First-principles data

RbScO$_{2}$ (space group P6$_{3}$/mmc) was studied in r2SCAN, where its elongation of the equilibrium morphology equals 1, its flatness of the equilibrium crystal habit equals 1, its fraction of the Wulff shape covered by the predominant {hkl} family equals 50 %, its Wulff-averaged surface energy equals 0.69 J m-2, its formation energy of a 5 nm nanoparticle equals -2.853 eV atom⁻¹ and its degree of sphericity of the equilibrium crystal habit equals 0.93.
Within r2SCAN, dysprosium diselenide (space group P4/nmm) is found to have an elongation of the equilibrium morphology of 1.13, a flatness of the equilibrium crystal habit of 1, a Wulff-averaged surface energy of 0.46 J m-2, a formation energy of a 5 nm nanoparticle of -1.709 eV atom⁻¹, a degree of sphericity of the equilibrium crystal habit of 0.87 and a {001} Wulff area fraction of 18 %.
Ca$_{2}$Rh$_{12}$As$_{7}$ (space group P-6) was studied in r²SCAN+rVV10, where its elongation of the equilibrium morphology equals 1, its flatness of the equilibrium crystal habit equals 1.05, its Wulff-averaged surface energy equals 1.66 J m-2, its formation energy of a 5 nm nanoparticle equals -0.506 eV atom⁻¹, its degree of sphericity of the equilibrium crystal habit equals 0.96 and its {0001} Wulff area fraction equals 3 %.
Li$_{3}$CuCd$_{6}$ (space group P2$_{1}$/m) was studied in r²SCAN+rVV10, where its elongation of the equilibrium morphology equals 1.07, its flatness of the equilibrium crystal habit equals 1.05, its fraction of the Wulff shape covered by the predominant {hkl} family equals 16 %, its Wulff-averaged surface energy equals 0.85 J m-2, its formation energy of a 5 nm nanoparticle equals -0.027 eV atom⁻¹ and its degree of sphericity of the equilibrium crystal habit equals 0.95.
Within r²SCAN+U, strontium nickelate (space group P6$_{3}$/mmc) is found to have an elongation of the equilibrium morphology of 1.32, a flatness of the equilibrium crystal habit of 1, a fraction of the Wulff shape covered by the predominant {hkl} family of 37 %, a Wulff-averaged surface energy of 1.09 J m-2, a formation energy of a 5 nm nanoparticle of -1.678 eV atom⁻¹ and a degree of sphericity of the equilibrium crystal habit of 0.94.
Within r²SCAN+rVV10, KSc21Te32 (space group P2/m) is found to have an elongation of the equilibrium morphology of 1.06, a flatness of the equilibrium crystal habit of 1.19, a fraction of the Wulff shape covered by the predominant {hkl} family of 36 %, a Wulff-averaged surface energy of 0.51 J m-2, a formation energy of a 5 nm nanoparticle of -1.289 eV atom⁻¹ and a degree of sphericity of the equilibrium crystal habit of 0.89.
Ga$_{8}$BiAs$_{7}$ (space group F-43m) was studied in r²SCAN+rVV10, where its elongation of the equilibrium morphology equals 1, its flatness of the equilibrium crystal habit equals 1, its fraction of the Wulff shape covered by the predominant {hkl} family equals 84 %, its Wulff-averaged surface energy equals 0.76 J m-2, its formation energy of a 5 nm nanoparticle equals -0.204 eV atom⁻¹ and its degree of sphericity of the equilibrium crystal habit equals 0.93.
Zr3AlO (space group Cmcm) was studied in r2SCAN, where its elongation of the equilibrium morphology equals 1.08, its flatness of the equilibrium crystal habit equals 1.08, its fraction of the Wulff shape covered by the predominant {hkl} family equals 26 %, its Wulff-averaged surface energy equals 1.77 J m-2, its formation energy of a 5 nm nanoparticle equals -1.175 eV atom⁻¹ and its degree of sphericity of the equilibrium crystal habit equals 0.95.
Within r²SCAN+rVV10, CsRbNi$_{12}$In$_{14}$ (space group P2/m) is found to have an elongation of the equilibrium morphology of 1.01, a flatness of the equilibrium crystal habit of 9.06, a fraction of the Wulff shape covered by the predominant {hkl} family of 83 %, a Wulff-averaged surface energy of 0.30 J m-2 and a degree of sphericity of the equilibrium crystal habit of 0.46.
Within r2SCAN, Hf$_{6}$Zr$_{2}$N (space group Fm-3m) is found to have an elongation of the equilibrium morphology of 1, a flatness of the equilibrium crystal habit of 1, a fraction of the Wulff shape covered by the predominant {hkl} family of 47 %, a Wulff-averaged surface energy of 1.80 J m-2, a formation energy of a 5 nm nanoparticle of -0.094 eV atom⁻¹ and a degree of sphericity of the equilibrium crystal habit of 0.94.
InTeS (space group P2$_{1}$/c) was studied in r²SCAN+rVV10, where its elongation of the equilibrium morphology equals 1.22, its flatness of the equilibrium crystal habit equals 1.06, its fraction of the Wulff shape covered by the predominant {hkl} family equals 34 %, its Wulff-averaged surface energy equals 0.36 J m-2, its formation energy of a 5 nm nanoparticle equals -0.413 eV atom⁻¹ and its degree of sphericity of the equilibrium crystal habit equals 0.91.
GeSi$_{7}$O$_{16}$ (space group P3$_{1}$21) was studied in r2SCAN (remark: with most of the surface rearranged), where its elongation of the equilibrium morphology equals 1, its flatness of the equilibrium crystal habit equals 1.11, its fraction of the Wulff shape covered by the predominant {hkl} family equals 99 %, its Wulff-averaged surface energy equals 1.32 J m-2, its formation energy of a 5 nm nanoparticle equals -2.703 eV atom⁻¹ and its degree of sphericity of the equilibrium crystal habit equals 0.81.
Pt$_{4}$In (space group Cmmm) was studied in r2SCAN, where its elongation of the equilibrium morphology equals 1.01, its flatness of the equilibrium crystal habit equals 1, its Wulff-averaged surface energy equals 1.58 J m-2, its formation energy of a 5 nm nanoparticle equals -0.144 eV atom⁻¹ and its degree of sphericity of the equilibrium crystal habit equals 0.92.
Within r2SCAN, Ca$_{2}$ScO$_{3}$ (space group Immm) is found to have an elongation of the equilibrium morphology of 1.06, a flatness of the equilibrium crystal habit of 1.06, a fraction of the Wulff shape covered by the predominant {hkl} family of 28 %, a Wulff-averaged surface energy of 0.75 J m-2, a formation energy of a 5 nm nanoparticle of -3.055 eV atom⁻¹ and a degree of sphericity of the equilibrium crystal habit of 0.90.
Y23Ir20 (space group P-1) was studied in r2SCAN, where its elongation of the equilibrium morphology equals 1.02, its flatness of the equilibrium crystal habit equals 1.03, its fraction of the Wulff shape covered by the predominant {hkl} family equals 10 %, its Wulff-averaged surface energy equals 1.43 J m-2, its formation energy of a 5 nm nanoparticle equals -0.614 eV atom⁻¹ and its degree of sphericity of the equilibrium crystal habit equals 0.95.
Within r2SCAN, D019 Mn3Ga (space group P63/mmc) is found to have an elongation of the equilibrium morphology of 1.11, a flatness of the equilibrium crystal habit of 1, a fraction of the Wulff shape covered by the predominant {hkl} family of 42 %, a Wulff-averaged surface energy of 1.40 J m-2, a formation energy of a 5 nm nanoparticle of 0.010 eV atom⁻¹ and a degree of sphericity of the equilibrium crystal habit of 0.93.
Within r2SCAN, Hf$_{3}$CuO (space group Cmcm) is found to have an elongation of the equilibrium morphology of 1, a flatness of the equilibrium crystal habit of 1.17, a fraction of the Wulff shape covered by the predominant {hkl} family of 23 %, a Wulff-averaged surface energy of 1.85 J m-2, a formation energy of a 5 nm nanoparticle of -0.975 eV atom⁻¹ and a degree of sphericity of the equilibrium crystal habit of 0.94.
Cu$_{3}$SiSe$_{4}$ (space group I-42m) was studied in r²SCAN+rVV10, where its elongation of the equilibrium morphology equals 1.02, its flatness of the equilibrium crystal habit equals 1, its fraction of the Wulff shape covered by the predominant {hkl} family equals 35 %, its Wulff-averaged surface energy equals 0.63 J m-2, its formation energy of a 5 nm nanoparticle equals -0.249 eV atom⁻¹ and its degree of sphericity of the equilibrium crystal habit equals 0.96.
Zr$_{2}$Si$_{2}$SbTe (space group P2$_{1}$/m) was studied in r2SCAN, where its elongation of the equilibrium morphology equals 1.06, its flatness of the equilibrium crystal habit equals 1.23, its fraction of the Wulff shape covered by the predominant {hkl} family equals 26 %, its Wulff-averaged surface energy equals 1.09 J m-2, its formation energy of a 5 nm nanoparticle equals -0.519 eV atom⁻¹ and its degree of sphericity of the equilibrium crystal habit equals 0.93.
Within r²SCAN+rVV10, Pd$_{3}$AuNb$_{2}$Te$_{12}$ (space group C2/m) is found to have an elongation of the equilibrium morphology of 1.29, a flatness of the equilibrium crystal habit of 2.49, a fraction of the Wulff shape covered by the predominant {hkl} family of 50 %, a Wulff-averaged surface energy of 0.39 J m-2, a formation energy of a 5 nm nanoparticle of -0.240 eV atom⁻¹ and a degree of sphericity of the equilibrium crystal habit of 0.76.
Within r2SCAN, CsB4O6 (space group R-3c) is found to have an elongation of the equilibrium morphology of 1, a flatness of the equilibrium crystal habit of 2.75, a fraction of the Wulff shape covered by the predominant {hkl} family of 75 %, a Wulff-averaged surface energy of 0.21 J m-2, a formation energy of a 5 nm nanoparticle of -2.411 eV atom⁻¹ and a degree of sphericity of the equilibrium crystal habit of 0.69.
Within r²SCAN+rVV10, CsK$_{2}$SnBS$_{5}$ (space group P-1) is found to have an elongation of the equilibrium morphology of 1.29, a flatness of the equilibrium crystal habit of 1.25, a fraction of the Wulff shape covered by the predominant {hkl} family of 34 %, a Wulff-averaged surface energy of 0.22 J m-2, a formation energy of a 5 nm nanoparticle of -1.002 eV atom⁻¹ and a degree of sphericity of the equilibrium crystal habit of 0.86.
Hf$_{6}$N$_{2}$Po (space group P2$_{1}$2$_{1}$2) was studied in r2SCAN, where its elongation of the equilibrium morphology equals 1.04 and its fraction of the Wulff shape covered by the predominant {hkl} family equals 93 %.
Within r2SCAN, Zr4AlN2 (space group Cmcm) is found to have an elongation of the equilibrium morphology of 1.07, a flatness of the equilibrium crystal habit of 1.02, a fraction of the Wulff shape covered by the predominant {hkl} family of 34 %, a Wulff-averaged surface energy of 1.89 J m-2, a formation energy of a 5 nm nanoparticle of -1.048 eV atom⁻¹ and a degree of sphericity of the equilibrium crystal habit of 0.94.
Within r²SCAN+rVV10, Na2Ba4C12H7 (space group P-6m2) is found to have an elongation of the equilibrium morphology of 1, a flatness of the equilibrium crystal habit of 3.75, a fraction of the Wulff shape covered by the predominant {hkl} family of 60 %, a Wulff-averaged surface energy of 0.75 J m-2, a formation energy of a 5 nm nanoparticle of -0.168 eV atom⁻¹ and a degree of sphericity of the equilibrium crystal habit of 0.71.
Within r²SCAN+rVV10, La$_{5}$Ni$_{2}$PtGa$_{2}$Si$_{3}$BrF (space group P-3m1) is found to have an elongation of the equilibrium morphology of 1, a flatness of the equilibrium crystal habit of 10.13, a fraction of the Wulff shape covered by the predominant {hkl} family of 85 %, a Wulff-averaged surface energy of 0.30 J m-2 and a degree of sphericity of the equilibrium crystal habit of 0.44.
Within r2SCAN, Sc$_{3}$Hf$_{5}$N$_{8}$ (space group R-3m) is found to have an elongation of the equilibrium morphology of 1, a flatness of the equilibrium crystal habit of 1, a Wulff-averaged surface energy of 1.60 J m-2 and a formation energy of a 5 nm nanoparticle of -1.891 eV atom⁻¹.
Within r2SCAN, KThPt$_{4}$ (space group P6/mmm) is found to have an elongation of the equilibrium morphology of 1, a flatness of the equilibrium crystal habit of 2.1, a fraction of the Wulff shape covered by the predominant {hkl} family of 32 %, a Wulff-averaged surface energy of 0.76 J m-2, a formation energy of a 5 nm nanoparticle of -0.561 eV atom⁻¹ and a degree of sphericity of the equilibrium crystal habit of 0.87.
Rh$_{2}$Ir$_{7}$HgSn$_{8}$Bi$_{2}$ (space group R-3m) was studied in r2SCAN, where its elongation of the equilibrium morphology equals 1, its flatness of the equilibrium crystal habit equals 2.9, its fraction of the Wulff shape covered by the predominant {hkl} family equals 60 %, its Wulff-averaged surface energy equals 0.66 J m-2, its formation energy of a 5 nm nanoparticle equals -0.084 eV atom⁻¹ and its degree of sphericity of the equilibrium crystal habit equals 0.73.
Ba$_{2}$CaPd$_{3}$O$_{6}$ (space group Fmmm) was studied in r²SCAN+rVV10, where its elongation of the equilibrium morphology equals 1.14, its flatness of the equilibrium crystal habit equals 1.05, its fraction of the Wulff shape covered by the predominant {hkl} family equals 65 %, its Wulff-averaged surface energy equals 1.18 J m-2, its formation energy of a 5 nm nanoparticle equals -1.783 eV atom⁻¹ and its degree of sphericity of the equilibrium crystal habit equals 0.92.
Ac3MgIr (space group Pnma) was studied in r²SCAN+rVV10, where its elongation of the equilibrium morphology equals 1.01, its flatness of the equilibrium crystal habit equals 1.01, its fraction of the Wulff shape covered by the predominant {hkl} family equals 23 %, its Wulff-averaged surface energy equals 0.82 J m-2, its formation energy of a 5 nm nanoparticle equals -0.071 eV atom⁻¹ and its degree of sphericity of the equilibrium crystal habit equals 0.95.
Within r²SCAN+U, CsCu$_{3}$Co$_{4}$Ge$_{2}$O$_{12}$ (space group P321) is found to have an elongation of the equilibrium morphology of 1.